{"compound": "clean (100)-oriented TiN surface", "system": "reaction Mo(MeCp)(CO)2(NO) → O* + C8H7MoNO2* (Mo(MeCp)(CO)2(NO) = dicarbonyl(methylcyclopentadienyl)(nitrosyl)molybdenum) at a full inhibitor layer of acetylacetone (enol) (bound by Hacac → C5H7O2* + ½ H2; 3.4 per nm²), less one molecule per cell,, 1.78 nm² surface unit cell, gas-phase pressure of 10 Pa", "method": "transition-state theory on r2SCAN+rVV10", "remark": "not checked against measurements; from a constrained structure, not a true saddle; the rate leaves out the wait in a deeper state, so may be far too fast; the top may be a constrained point on the way into the layer; with estimated vibrations", "log10 of the net rate per site in s⁻¹, ignoring competing reactions (150 °C)": -2.0, "log10 of the net rate per site in s⁻¹, ignoring competing reactions (250 °C)": -2.2, "log10 of the net rate per site in s⁻¹, ignoring competing reactions (350 °C)": -2.3}
{"compound": "amorphous SiO2 surface bearing 4.1 OH groups per nm²", "system": "reaction O-[C3H9Si]* + Hf(OtBu)4 → O-Hf(OtBu)3* + [C3H9Si]OtBu (Hf(OtBu)4 = tetrakis(tert-butoxo)hafnium) at a full inhibitor layer of (dimethylamino)trimethylsilane (bound by SiMe3(NMe2) + H* → SiC3H9* + C2H7N; 2.8 per nm²), 1.45 nm² surface unit cell, gas-phase pressure of 10 Pa", "method": "transition-state theory on rev-vdW-DF2//r2SCAN+rVV10", "remark": "not checked against measurements; one patch of a glass that a learned potential made; the slab has a lower form; with estimated vibrations", "log10 of the net rate per site in s⁻¹, ignoring competing reactions (150 °C)": -36.7, "log10 of the net rate per site in s⁻¹, ignoring competing reactions (250 °C)": -31.3, "log10 of the net rate per site in s⁻¹, ignoring competing reactions (350 °C)": -27.6}
{"compound": "bare W(110)", "system": "reaction Mo(CO)6 → Mo(CO)5* + CO* at a full inhibitor layer of iodoethane (bound by EtI → C2H4* + I* + ½ H2; 2.7 per nm²), 1.48 nm² cell, gas at 10 Pa", "method": "transition-state theory on rev-vdW-DF2//r2SCAN+rVV10", "remark": "not checked against measurements; from a constrained structure, not a true saddle; the inhibitors move aside, over an unknown barrier; the product can fall back, so it assumes a further step that takes 1 s; the top may be a constrained point on the way into the layer; with estimated vibrations", "log10 of the net rate per site in s⁻¹, ignoring competing reactions (150 °C)": -6.3, "log10 of the net rate per site in s⁻¹, ignoring competing reactions (250 °C)": -6.1, "log10 of the net rate per site in s⁻¹, ignoring competing reactions (350 °C)": -7.5}
{"compound": "amorphous Si3N4 with 4.3 NH2 and 4.3 NH per nm²", "system": "reaction C3H8Cl2NSi* + H* → C3H9Cl2NSi at a full inhibitor layer of trichloro(propyl)silane (bound by Si(nPr)Cl3 + H* → SiC3H7Cl2* + HCl; 2.6 per nm²), 1.16 nm² cell", "method": "transition-state theory on ωB97M-V//r2SCAN+rVV10", "remark": "r2SCAN+rVV10 missed its lab check on layers' densities and losses; its edge-sharing tetrahedra may be unusually reactive; one patch of a glass that a learned potential made; other bonds change too; the loss may only thin the layer; the slab has a lower form", "log10 of the net rate per site in s⁻¹, ignoring competing reactions (150 °C)": -20.8, "log10 of the net rate per site in s⁻¹, ignoring competing reactions (250 °C)": -14.1, "log10 of the net rate per site in s⁻¹, ignoring competing reactions (350 °C)": -9.6, "log10 of the net rate per site in s⁻¹, ignoring competing reactions (450 °C)": -6.4}